Calculated properties

| Formula | Symmetry | Functional | Calculated smallest direct gap [eV] |
|---|---|---|---|
| Sr2YAgTe4 | P2/m | DFT (LDA) | 0.827 |
| orthorhombic MgSe6Zn5 | Pmm2, orthorhombic | hybrid DFT (HSE06) | 2.576 |